Calculated properties

Calculations on a surface Ge atom (bonded to 3 Ge, and to Ga of the adsorbate; 0.2 Å below the adsorbate-free surface's top heavy atom; one of 2 alike) beside reacted GaEt3 (split into C4H10Ga (on Ge) and C2H5 (on Ge)) on bare Ge(100), with buckled dimers (p(2×2)) (coverage 0.78 per nm²) with r²SCAN ΔSCF on r²SCAN+rVV10 geometries (remark: its lab check passed, but had no case like this; a 3p hole stands in for the 3d one; other products may be lower) yield a core-level Ge 3d5/2 binding energy (from the vacuum level of the adsorbate-free surface, calibrated to one measured line) of 33.21 eV, a core-level Ge 3d5/2 binding-energy shift (relative to the substrate's own line) of -0.59 eV, an initial-state part of the Ge 3d5/2 shift (relative to the substrate's own line) of -0.58 eV and a final-state (screening) part of the Ge 3d5/2 shift (relative to the substrate's own line) of -0.01 eV.